DFT results

- an O vacancy with 2 N in place of 2 O beside it near the interface of amorphous HfO2 on amorphous In2O3, 2.0 Å into the amorphous HfO2 from interface 1: HISS (remark: one site in one model; a lower structure may be missing; a nearby site is lower; a lower state of another sort isn't counted; includes a wider rearrangement of the stack; an unsure charge correction; not checked against measurements) passivation energy relative to N2 and O2 molecular reservoirs (negative = exothermic), EF at midgap of amorphous In2O3 7.41 eV
- O vacancy whose neighbors include 2 N in place of 2 O, near the interface of a-Al2O3 on a-InGaZnO4, 6.4 Å from interface 1 on the amorphous InGaZnO4 side: HISS (remark: one site in one model; the defect moves or rebonds away from this site; a lower structure may be missing; includes a wider rearrangement of the stack; an unsure charge correction; not checked against measurements) passivation energy relative to N2 and O2 molecular reservoirs (negative = exothermic), EF at midgap of amorphous InGaZnO4 6.72 eV